HSE06 run on LaRuIn₄, film with its surfaces parallel to the (001) planes, thickness t ≈ 15 Å (ordered-cell indices), Al substitution at the outermost In sites finished: work function φ = 3.29 eV
HSE06 run on AgCu3, (110) film, about 8 Å thick ({100} on the underlying cubic axes), with Rh for the outermost Ag finished: work function φ = 4.52 eV